formula & space group & functional & average DOS within approximately ±0.2 eV of the Fermi level [states/eV per atom] \\
\hline
intermetallic Ag$_{4}$Bi & No. 12 & r²SCAN+SOC & 0.240 \\
VCoGe2 & P4/nmm & MS1 & 0.648 \\